DFT results

Calculations on a W0.75Mo0.25Se2/WSSe heterobilayer with HSE06 with r2SCAN's spin-orbit shift yield a calculated band gap Eg of WSSe of 1.90 eV and a calculated band gap Eg of W0.75Mo0.25Se2 of 1.74 eV.
Calculations on the TiSe2(0001)/AgBr(111) interface with r2SCAN+rVV10 yield a closest atomic contact across the interface of 2.60 Å and an interface dipole barrier of -0.691 eV.
With r2SCAN+rVV10, we obtain for Fm-3m Rh(111) on P-3m1 ZrTe2(0001) a W_sep of 1.54 J/m², a closest atomic contact across the interface of 2.54 Å and a contact potential difference Φ(Rh) − Φ(ZrTe2) of 0.237 eV.
Calculations on the yttrium cobalt selenide Y4CoSe3 [No. 13] with r²SCAN yield a formation enthalpy of -1.55 eV atom⁻¹.
Calculations on the ScSe(100)/TiP2S6(100) interface with r2SCAN+rVV10 (remark: this method failed a lab check: work of separation) yield a W_sep of 1.02 J/m².
With a dielectric-dependent hybrid with spin–orbit coupling, we obtain for the interface of β-AlGaO3 with β-Al0.75In0.5Ga0.75O3 (substrate: β-Ga2O3(001)) a conduction band discontinuity ΔEc (positive if higher in β-Al0.75In0.5Ga0.75O3) of -0.813 eV, a calculated band gap Eg of β-AlGaO3 of 6.04 eV and a calculated band gap Eg of β-Al0.75In0.5Ga0.75O3 of 4.99 eV.
With r2SCAN+rVV10 with HSE06 band edges, we obtain for a film of tetragonal YSi2(101) on Bi2Se3O10(100) (remark: this method failed a lab check: a barrier's change between two metals on one substrate) an n-type SBH of 1.49 eV and a p-type SBH of 3.20 eV.
With r2SCAN+rVV10, we obtain for a CdCl2/W0.5Mo0.5Te2 heterobilayer a binding energy Eb of 12.1 meV Å⁻², an interfacial distance of 3.63 Å and an interfacial dipole step ΔV of -0.0461 eV.
With r2SCAN+rVV10 with HSE06 band edges, we obtain for Bi2Te3(0001) on a hexagonal Si3N4(10-10) substrate, lattice match 2 a valence band discontinuity ΔEv (positive if higher in Bi2Te3) of 1.15 eV and a conduction band discontinuity ΔEc (positive if higher in Bi2Te3) of -4.38 eV.
Calculations on the Au(110)/CaS(100) interface, lattice match 2 with r2SCAN+rVV10 yield a closest atomic contact across the interface of 2.53 Å and an interface dipole barrier of 1.79 eV.
Calculations on Fm-3m Ag(111) on P63mc CdSe(0001)A with r2SCAN+rVV10 (remark: this method failed a lab check: work of separation) yield a W_sep of 0.836 J/m².
With r2SCAN+rVV10, we obtain for P-3m1 Sb2Te(0001) on P4/nmm CaHCl(001) a closest atomic contact across the interface of 3.64 Å and an interface dipole barrier of 0.210 eV.
Calculations on TbNiSb(110) on a CuInS2(110) substrate with r2SCAN+rVV10 with HSE06 band edges (remark: 4f levels left out) yield a valence band discontinuity ΔEv (positive if higher in TbNiSb) of 0.726 eV and a conduction band discontinuity ΔEc (positive if higher in TbNiSb) of -0.0154 eV.
With r2SCAN+rVV10 with HSE06 band edges, we obtain for Pnma LaInO3(100) on P21/c As2S3(010) a valence band discontinuity ΔEv (positive if higher in LaInO3) of -0.780 eV and a conduction band discontinuity ΔEc (positive if higher in LaInO3) of 0.865 eV.
Calculations on the interface of Mg0.9375Cd0.0625Se with InP (substrate: InP(110)) with HSE06 with spin–orbit coupling yield a valence band discontinuity ΔEv (positive if higher in Mg0.9375Cd0.0625Se) of -1.27 eV, a calculated band gap Eg of Mg0.9375Cd0.0625Se of 3.33 eV and a calculated band gap Eg of InP of 1.38 eV.
Calculations on a film of Au(110) on Si3Ge(112) [diamond structure (110)], lattice match 3 with r2SCAN+rVV10 with HSE06 band edges (remark: this method failed a lab check: a barrier's change between two metals on one substrate) yield an n-type SBH of 0.606 eV and a p-type SBH of 0.219 eV.
Calculations on Cr(110) on a La-terminated La2SiO5(010) substrate with r2SCAN+rVV10 yield a film–substrate separation of 1.38 Å.
Calculations on Ge(100) on a LiO(10-12) substrate, lattice match 2 with r2SCAN+rVV10 with HSE06 band edges yield a valence band discontinuity ΔEv (positive if higher in Ge) of 1.46 eV and a conduction band discontinuity ΔEc (positive if higher in Ge) of -2.24 eV.
Calculations on the HfSi(110)/BaCu2O2(001) interface, lattice match 2 with r2SCAN+rVV10 yield a closest atomic contact across the interface of 1.76 Å and an interface dipole barrier of 2.24 eV.
Calculations on a film of CuAl(001) on TiPtSn(100), lattice match 2 with r2SCAN+rVV10 with HSE06 band edges (remark: this method failed a lab check: a barrier's change between two metals on one substrate) yield an n-type SBH of 0.612 eV and a p-type SBH of 0.593 eV.
Calculations on Sr2TiO4(001) on a WS2(0001) substrate with r2SCAN+rVV10 with HSE06 band edges yield a valence band discontinuity ΔEv (positive if higher in Sr2TiO4) of 0.0728 eV and a conduction band discontinuity ΔEc (positive if higher in Sr2TiO4) of 2.10 eV.
Calculations on the ZrSe2(0001)/Al4C3(0001) interface with r2SCAN+rVV10 yield a W_sep of 0.417 J/m², a closest atomic contact across the interface of 2.90 Å and an interface dipole barrier of 1.13 eV.
Calculations on Ag(001) on a TiO2-terminated SrTiO3(001) substrate with r2SCAN+rVV10 yield a film–substrate separation of 2.43 Å.
With HSE06 with r2SCAN's spin-orbit shift, we obtain for a PtTeS/MoTeSe heterobilayer a calculated band gap Eg of MoTeSe of 1.59 eV and a calculated band gap Eg of PtTeS of 1.23 eV.